Simulation summary

| formula | system | theory | remark | result |
|---|---|---|---|---|
| Sn_Zn-doped MgZnO2 (Pmc21) at 6.25% site fraction, 1.3×10²¹ Sn/cm³ | ordered-alloy model without spin-orbit coupling, periodic arrangement of neutral dopant atoms, undoped bulk r2SCAN cell dimensions | LAK on r2SCAN geometries | not checked against measurements | calculated mean energy of the impurity band in the gap (above the valence band edge) 1.71 eV; calculated bottom of the impurity band in the gap (above the valence band edge) 1.50 eV; calculated top of the impurity band in the gap (above the valence band edge) 1.77 eV; filling of the impurity band in the gap 100 %; share on Sn of the impurity band in the gap 28 %; share on Sn's neighbors of the impurity band in the gap 51 % |
| SnO2:I (P42/mnm, 2.08% of the O sublattice, [I] = 1.1×10²¹ cm⁻³) | neutral dopants in periodic images, cell of undoped host at r2SCAN, Cs, no SOC | HSE06 on r2SCAN geometries | not checked against measurements; another form is close in energy, and other methods may prefer it | calculated mean energy of the impurity band in the gap (above the valence band edge) 0.43 eV; calculated bottom of the impurity band in the gap (above the valence band edge) 0.29 eV; calculated top of the impurity band in the gap (above the valence band edge) 0.58 eV; filling of the impurity band in the gap 100 %; share on I of the impurity band in the gap 31 %; share on I's neighbors of the impurity band in the gap 5 % |